DFT results

Crystal & Space group & Case & Theory & Remark & Result \\
\hline
AgInSn & Ima2 & - & r²SCAN & doubtful: the k-mesh, or the interpolation on it, may be too coarse & highest zone-center phonon frequency of the computed cell 157.2 cm^-1 \\
Si$_{3}$GeO$_{8}$ & P1 & - & r²SCAN & - & highest zone-center phonon frequency of the computed cell 1160 cm^-1; mixing energy relative to SiO$_{2}$ and GeO$_{2}$ in the I-4 structure 8.080 meV per atom \\
In$_{4}$NSbAs$_{2}$ & Pmm2 & - & GGA-PBEsol & - & highest zone-center phonon frequency of the computed cell 473.4 cm^-1; mixing energy relative to In$_{4}$NSb$_{3}$ and In$_{4}$NAs$_{3}$ in the Pmm2 structure -4.675 meV per atom \\
ZnP2 & Pna21 & - & BEEF-vdW & - & highest zone-center phonon frequency of the computed cell 458.0 cm^-1 \\
WC-type ZrSe & P-6m2 & - & HISS & - & highest zone-center phonon frequency of the computed cell 262.4 cm^-1 \\
Gd$_{3}$GaO & P-4m2 & keeping the Gd$_{3}$AlO lattice & GGA-PBEsol & - & highest zone-center phonon frequency of the computed cell 414.7 cm^-1; maximum atom-resolved spin moment 6.908 Bohr magnetons \\
AlN & F-43m & - & GGA-PBEsol & - & highest zone-center phonon frequency of the computed cell 702.5 cm^-1 \\
LaPbS$_{2}$Cl & P2$_{1}$/m & - & HSE & - & highest zone-center phonon frequency of the computed cell 280.8 cm^-1 \\
MgGeSbAsO8 & Cm & - & vdW-DF2 & - & highest zone-center phonon frequency of the computed cell 829.2 cm^-1 \\
KLiMgTe$_{2}$ & Cm & - & GGA-PBEsol & - & highest zone-center phonon frequency of the computed cell 342.0 cm^-1 \\
Cu3Au-type Ni$_{3}$Sn & - & - & r²SCAN & - & highest zone-center phonon frequency of the computed cell 277.7 cm^-1; Poisson's ratio (Voigt–Reuss–Hill average) 0.298; longitudinal sound speed in the polycrystalline material 5.580 km/s; transverse elastic wave velocity in the polycrystal 2.995 km/s; Debye temperature derived from elastic moduli 428.2 K \\
Ca$_{2}$MgVO$_{4}$ & Cmmm & - & r²SCAN & not the ground state & highest zone-center phonon frequency of the computed cell 569.5 cm^-1; maximum atom-resolved spin moment 2.480 Bohr magnetons; mixing energy relative to Mg$_{3}$VO$_{4}$ and Ca$_{3}$VO$_{4}$ in the Cmmm structure 105.2 meV per atom \\
Zr$_{6}$Ta$_{3}$IrRh$_{2}$ & Cmmm & - & PET-MAD-S 1.6 (machine-learned potential) & - & highest zone-center phonon frequency of the computed cell 211.1 cm^-1; mixing energy relative to Zr$_{2}$TaRh and Zr$_{2}$TaIr in the P4/mmm structure -3.876 meV per atom \\
rock-salt CdS & Fm-3m & - & HSE & - & highest zone-center phonon frequency of the computed cell 252.6 cm^-1 \\
Rb$_{3}$K$_{2}$AgO$_{2}$Te & P-4m2 & - & r²SCAN & - & highest zone-center phonon frequency of the computed cell 526.8 cm^-1; mixing energy relative to Rb$_{5}$AgO$_{2}$Te and K$_{5}$AgO$_{2}$Te in the P4/mmm structure 6.963 meV per atom \\
ZrTiPd$_{2}$Si$_{2}$ & P-4m2 & - & Hartree-Fock & - & highest zone-center phonon frequency of the computed cell 352.3 cm^-1 \\